Calculated properties

formula & space group & case & theory & result \\
\hline
fluorite cadmium fluoride & - & -0.75% uniaxial strain along [111] & rev-vdW-DF2 & total energy per atom referenced to zero strain 0.221 meV/atom; σ (uniaxial, tension positive) -0.445 GPa \\
tetragonal HgMgS2 & P-4m2, #115 & -2% uniaxial strain along [100] & PBEsol & total energy per atom referenced to zero strain 1.469 meV/atom; σ (uniaxial, tension positive) -0.977 GPa \\
orthorhombic GaBNP & Pmc21, #26 & -3.6% uniaxial strain along [100] & PBEsol & total energy per atom referenced to zero strain 14.77 meV/atom; σ (uniaxial, tension positive) -11.24 GPa \\
ilmenite zinc metastannate & - & +3.6% uniaxial strain along [0001], other dimensions held & WC & total energy per atom referenced to zero strain 9.383 meV/atom; σ (uniaxial, tension positive) 7.078 GPa \\
Ge3Si & Pmma & -1.5% biaxial strain in the (010) plane & rVV10 & total energy per atom referenced to zero strain 4.773 meV/atom; half-trace of the in-plane stress tensor (compression negative) -2.313 GPa \\
trigonal Ca2MgF6 & P-31m, #162 & +3% uniaxial strain along [0001], other dimensions held & LDA & total energy per atom referenced to zero strain 2.291 meV/atom; σ (uniaxial, tension positive) 2.667 GPa \\
rock-salt barium oxide & Fm-3m, #225 & -2.4% biaxial strain in the (001) plane & PBEsol & total energy per atom referenced to zero strain 12.31 meV/atom; half-trace of the in-plane stress tensor (compression negative) -4.220 GPa \\
zinc-blende MgSe & F-43m & +3% biaxial strain in the (110) plane, other dimensions held & PET-OMAD-S (machine-learned potential) & total energy per atom referenced to zero strain 14.04 meV/atom; half-trace of the in-plane stress tensor (compression negative) 2.718 GPa \\